First-principles data

When Mg7ReC12 (space group Cm, monoclinic) (widely separated impurity pair) is calculated with HSE (remark: doubtful: a hybrid seldom loses a moment, so this one has probably kept a false state from its start), the net spin moment of the cell is 0.000 μB and the largest spin moment on one atom is 0.000 μB.

When neutral Va_In (site 1 of 2) in In2Ga3PSb4 (space group Cm, monoclinic) (30-atom simulation cell) is calculated with GGA-PBEsol (remark: doubtful), the net spin moment of the cell is 0.243 μB and the largest spin moment on one atom is 0.026 μB.

We ran r2SCAN+D3(BJ) on I_Se in Mo2S2SeTe (space group P-6m2, hexagonal) (1 of 6 replaced) and found that its net spin moment of the cell is 0.994 μB and its largest spin moment on one atom is 0.230 μB.

We ran LDA on P substituting for Se (next to 1 As and 1 Se) in As2Se5 (space group Fdd2) (1 in 20) (remark: doubtful) and found that its net spin moment of the cell is 1 μB and its largest spin moment on one atom is 0.618 μB.